First-principles data

Q: What does DFT-HSE06 give for Ba4Cr2NbS9 [P321]?
A: The calculated minimum direct energy gap is 1.66 eV.

Q: What does DFT-r2SCAN give for CrCo2GaC [P4/mmm]?
A: The unscreened Drude plasma frequency ħω_p is 3.53 eV, the minimum unscreened plasma energy over polarizations is 3.09 eV, the lowest plasmon energy is 17.37 eV, the solar absorptance αs (opaque) is 51 %, the VLT (10 nm film) is 28 % and the hyperbolic bandwidth is 0.00 eV.

Task: estimate the DFT-r2SCAN result for VRuRhIr [Pmmm].
Answer: mean atomic volume 13.6 A^3/atom

Task: estimate the DFT-r2SCAN result for Sn4AlPd3La2 [P-4m2].
Answer: 3p-projected electron count per Al site in the occupied bands 2.1, occupied Al 3p band centre relative to EF -3.80 eV, 5s-projected electron count per Sn site in the occupied bands 1.3, occupied Sn 5s band centre relative to EF -7.83 eV, 5p-projected electron count per Sn site in the occupied bands 2.8 and occupied Sn 5p band centre relative to EF -3.05 eV

Q: What does DFT-r2SCAN give for WPtCsO6 [Imma]?
A: The g(EF) is 0.31 per eV per atom.

Q: What does DFT-r2SCAN give for Hf10C9 [C2/c]?
A: The shear modulus μ is 178 GPa, the E is 422 GPa, the transverse contraction ratio is 0.19, the ρ_calc is 12.6 g cm⁻³, the inverse volume compressibility is 223 GPa and the Ranganathan–Ostoja-Starzewski anisotropy index is 0.01.

Q: What does DFT-r2SCAN give for RhLaCa2Ba [P4/mmm]?
A: The lightness (L*) is 75, the colour parameter a* is 2, the color parameter b* is -1 and the C* is 2.

Q: What does r²SCAN+rVV10 give for Sr2ZnAs [Amm2]?
A: The mean Sr Bader volume is 21.6 Å3, the mean Zn Bader volume is 32.7 Å3 and the mean As Bader volume is 38.8 Å3.

Task: estimate the DFT-r2SCAN result for Hf4MgSe8 [C2/m].
Answer: mean Mg Bader volume 6.1 Å3, mean Hf Bader volume 13.5 Å3 and mean Se Bader volume 31.8 Å3

Q: What does DFT-r2SCAN give for Al2IrNiMn4 [P-4m2]?
A: The 3d-projected electron count per Mn site in the occupied bands is 5.6, the occupied Mn 3d band centre relative to EF is -3.19 eV, the 3d-projected electron count per Ni site in the occupied bands is 8.9, the occupied Ni 3d band centre relative to EF is -2.09 eV, the 5d-projected electron count per Ir site in the occupied bands is 8.2 and the occupied Ir 5d band centre relative to EF is -3.42 eV.

Q: What does DFT-r2SCAN give for Ca3MgAl3Ge2 [P-62m]?
A: The ρλ along the worst axis is 31.7 ×10⁻¹⁶ Ω m².

Task: estimate the r²SCAN+U result for FeB4O7 [P21/m].
Answer: 3d-projected electron count per Fe site in the occupied bands 6.2, DOS-weighted average of E − E_VBM over occupied Fe 3d states -3.44 eV, 2p-projected electron count per B site in the occupied bands 1.1, DOS-weighted average of E − E_VBM over occupied B 2p states -7.83 eV, 2p-projected electron count per O site in the occupied bands 4.9 and DOS-weighted average of E − E_VBM over occupied O 2p states -5.58 eV

Task: estimate the DFT-r2SCAN result for W4Ta3La7O30 [P-1].
Answer: VB1–VB2 splitting 0.00 eV

Task: estimate the r²SCAN+rVV10 result for Sr2AuP [Fm-3m].
Answer: distance between the nearest strontium and gold atoms 3.23 Å and distance between the nearest strontium and phosphorus atoms 3.23 Å

Task: estimate the DFT-r2SCAN result for diiron silicide [P4/mmm].
Answer: shear modulus μ 113 GPa, E 292 GPa, transverse contraction ratio 0.29, ρ_calc 7.26 g cm⁻³, inverse volume compressibility 229 GPa and Ranganathan–Ostoja-Starzewski anisotropy index 0.18
When Fe2Si (phase not stated) is measured, the density is 7 g/cm³.

Task: estimate the r²SCAN+rVV10 result for SnCa2S4 [Pnma].
Answer: n-type DOS effective mass 2.5 m0, electron effective density of states (Nc) at room temperature 9.8e+19 cm^-3, CB1–CB2 separation 0.00 eV, hole mass 1.3 m0, density of states effective mass of holes 1.6 m0 and NV (300 K) 5.2e+19 cm^-3